| Crystal | Symmetry | Theory | net magnetization [Bohr magnetons per atom] |
|---|---|---|---|
| UOCl₂ | Pbam | r2SCAN+U | 0.50 |
| RbEuBr₃ | I4/mcm | r2SCAN+rVV10 | 1.40 |
| Ca₂TiVO₆ | P2₁/m | r2SCAN+U | 0.00 |
| Ag₂SnV₃S₆ | P6̄2m | r2SCAN meta-GGA | 0.00 |
| Ba₈Ag₂Ge | Cm | r2SCAN meta-GGA | 0.13 |
| Ba₅Ru₂O₁₀ | C222₁ | r2SCAN meta-GGA | 0.00 |
| CaLaCo₄Ge₄ | P4/mmm | r2SCAN meta-GGA | 0.00 |
| YbPuSi₂O₇ | C2 | r2SCAN meta-GGA | 0.00 |